Calculated properties

Formula	Symmetry	Case	Method	Remark	Formation energy [eV per atom]
monoclinic Ba2Sr8Mg	C2/m	-	PBEsol	-	0.0
orthorhombic CdHg2S3	Imm2	-	r2SCAN+SOC	doubtful: it includes the strain energy of another functional's geometry	-0.4
monoclinic Ti3Ta2C4	C2/m	-	HSE06	doubtful: it includes the strain energy of another functional's geometry	-0.9
trigonal Co3Si2Ge	P-3m1	-	MS2	doubtful: it includes the strain energy of another functional's geometry	-0.3
monoclinic PdNb2Te6	C2/m	-	rev-vdW-DF2	doubtful: it includes the strain energy of another functional's geometry	-0.3
double perovskite La2FeCoO6	R-3	-	HSE06	doubtful: it includes the strain energy of another functional's geometry	-2.7
orthorhombic ZnIn2Se2S2	Cmm2	-	PET-OMat-S (machine-learned potential)	-	-0.6
BeHgS2	Pmn21	-	PBEsol	-	-0.6
monoclinic Zr5Ta3Co2Ni2	Cm	-	PBEsol	-	-0.3
AlSiCN	P3m1	-	PBEsol	-	-0.8
La2Pt2SbP	P3m1	-	r2SCAN	-	-1.4
Sc4Y4As4BiSb3	R3m	-	PBEsol	-	-1.2
tetragonal In5PAs4	I4/mmm	-	optPBE-vdW	doubtful: it includes the strain energy of another functional's geometry	0.0
monoclinic Ga4SiO8	C2/m	-	r2SCAN+D3(BJ)	doubtful: it includes the strain energy of another functional's geometry	-2.3
hexagonal Hf4CrN3	P63/mmc	-	MACE-MPA-0 (machine-learned potential)	-	-1.2
cubic Na6TeSeH2	Fm-3m	-	r2SCAN	-	-0.8
triclinic Ba2Sr4Te5S	P-1	-	r2SCAN	-	-2.1
monoclinic Cs2I3Br	Cm	-	PET-OMAD-S (machine-learned potential)	-	-1.3
orthorhombic Al5AsSe4	Immm	-	r2SCAN	-	-0.5
trigonal strontium zinc niobate	P-3m1	-	r2SCAN	-	-3.0
monoclinic Au2Cu8Ge	C2/m	-	r2SCAN	-	0.0
LaY2Ga6	R-3m	-	PBEsol	-	-0.7
tetragonal YHf2Rh3	P4/mmm	-	r2SCAN+SOC	doubtful: it includes the strain energy of another functional's geometry	-0.9
rhombohedral potassium hexafluoroplatinate(V)	R-3m	-	HSE06	doubtful: it includes the strain energy of another functional's geometry	-1.7
tetragonal Sc2Pd2Sn	P4/mbm	-	rVV10	doubtful: it includes the strain energy of another functional's geometry	-0.8
BaPd2SnSb	P21/m	-	r2SCAN+SOC	doubtful: it includes the strain energy of another functional's geometry	-0.8
triclinic CsPbInBr5Cl	P1	-	PBEsol	-	-1.3
MnCuFeGe3	Imma	-	r2SCAN	-	0.1
orthorhombic Au4Si	C2221	-	HSE06	doubtful: it includes the strain energy of another functional's geometry	0.0
BaSrS2O8	P-3m1	-	SevenNet-l3i5+D3(BJ) (machine-learned potential)	-	-2.3
AlS	Pnnm	-	PET-MAD-S 1.6 (machine-learned potential)	-	-1.0
monoclinic GeSeTe	P21/m	isolated sheet, 1-layer-thick film	LDA	doubtful: it includes the strain energy of another functional's geometry	0.0